Simulation summary

hybrid DFT (HSE06) gives MoN2F4 (P-1) (at 1 GPa) a net moment of 0.29 μB/atom.